| crystal | space group | case | theory | remark | result |
|---|---|---|---|---|---|
| rutile SnO<sub>2</sub> | - | W substituting for Sn (WSn), +2 charge state, 1 × 10²⁰ defects per cm³, excluding scattering by free carriers, isotropic average | HSE06 (partly with r2SCAN force constants) + T-matrix and Boltzmann transport | the same calculation in r2SCAN missed its lab check on dopants that give free carriers; the change in the bonds probably reaches beyond the atoms calculated | lattice thermal conductivity at 300 K with defect scattering from the mass difference only 42.6 W m⁻¹ K⁻¹ |
| cluster of 5 Cu atoms on the clean β-Mo<sub>2</sub>N(001) surface | - | most favorable adsorption geometry found, cluster unreacted with the surface | GGA-PBEsol | the same calculation in r2SCAN+rVV10 missed its lab check | binding energy per atom relative to isolated adatoms (positive = bound) 0.12 eV; energy required to detach a single atom from the cluster onto the bare surface as an isolated adatom 0.38 eV; energy per atom above the bulk-metal reference 0.33 eV; cluster binding energy per atom with respect to atoms in vacuum (> 0 if bound) 3.75 eV; dissociation energy into adsorbed 3-atom and 2-atom clusters 1.12 eV |
| gas-phase dissociation CNMe → NMe + C | - | parent molecule: methyl isocyanide | CCSD(T)//ωB97X-D3(BJ) | not checked against measurements | bond dissociation energy (BDE) at 0 K 8.70 eV |
| adsorbed Mo cluster of size n = 3 on Ag(111) | - | lowest in energy among the flat-lying isomers | r2SCAN+rVV10 | - | min. d(Mo–Mo), intracluster 2.25 angstrom; shortest adsorbate–Ag(surface) distance 2.78 angstrom; Σq_Bader over the cluster atoms 0.86 e; Hirshfeld net spin population N↑ − N↓ of the cluster 0.0 Bohr magnetons; adhesion energy from a single-point free-cluster reference at the supported geometry (positive if bound) 5.85 eV |
| Ti<sub>2</sub>AlC | P6<sub>3</sub>/mmc | O interstitial migration, along the fastest axis, parallel to the (001) plane, H<sub>2</sub>O and H<sub>2</sub> partial pressures of 1 bar each, dilute-solution approximation, compound formation neglected | RPBE + harmonic transition-state theory on rescaled r2SCAN geometries and vibrations | not checked against measurements; one saddle of the network is mostly a move of host atoms, with an assumed prefactor; reaching this path from the most stable site may cost more; beyond the dilute limit, so only a formal value | common logarithm of the permeability coefficient in atoms per metre per second at 100 °C 18.5; common logarithm of the permeability coefficient in atoms per metre per second at 400 °C 19.4; common logarithm of the permeability coefficient in atoms per metre per second at 800 °C 19.9 |
| gas-phase dissociative ionization e⁻ + Hmmp → CH3OCH2C(CH3)2 + OH⁺ + 2 e⁻ | - | parent molecule: 1-methoxy-2-methyl-2-propanol | ωB97M-V//ωB97X-D3(BJ) | - | thermochemical threshold E<sub>th</sub>(0 K) 17.10 eV |
| amorphous phase of InGaZnO<sub>4</sub> (270 K/ps quench) | - | H atom (of a hydroxyl; nearest O at 0.975 and 2.25 Å; its O has Ga at 1.85 Å (which has 4 O), Zn at 1.99 Å (4 O)) at an O vacancy holding two H (charge +2; as one H on metal and a hydroxyl; the missing O was bonded to 1 In, 1 Ga and 2 Zn; nearest metals Ga at 1.8 Å, In at 2.1 Å, Zn at 2.4 Å, Zn at 2.5 Å and In at 3.5 Å) | HSE06 on r2SCAN geometries | such values missed their lab check, which had only other elements; a learned potential made the glass | ²H quadrupolar coupling constant (C_Q) 0.268 MHz; EFG tensor asymmetry 0.03 |
| hydroxylated monoclinic HfO2(-111), with 2.3 terminal OH and 2.3 bridging OH per nm² | - | N atom (in C9H24HfN3; bonded to 2 C and Hf, and to Hf of the surface; one of 2 alike) of the adsorbed product of the step O-H* + Hf(NEtMe)4 → O-Hf(NEtMe)3* + HNEtMe, coverage 0.76 per nm² | r2SCAN ΔSCF on r2SCAN+rVV10 geometries | its lab check passed, but had no case like this; the product may have lower forms | binding energy E<sub>b</sub> of the nitrogen 1s level with respect to the vacuum level of the surface without adsorbates (calibrated to one measured line) 402.98 eV |